1. monoclinic Nb2PdSe4S2 (C2/m): r²SCAN+rVV10 unscreened intraband plasma energy 2.07 eV, minimum unscreened plasma energy over polarizations 0.46 eV, energy of the lowest-lying plasmon 20.66 eV, solar-weighted absorptance of an optically thick sample 62 %, visible light transmittance of a 10 nm film 38 %, spectral extent of optical hyperbolicity 0.06 eV
2. tetragonal Ca4Pd3Au (P4/mmm): DFT-r2SCAN unscreened intraband plasma energy 4.63 eV, energy of the lowest-lying plasmon 10.08 eV, LSPR quality factor −ε′/ε″ (λ = 633 nm) 1.4, solar-weighted absorptance of an optically thick sample 31 %, visible light transmittance of a 10 nm film 46 %, spectral extent of optical hyperbolicity 0.00 eV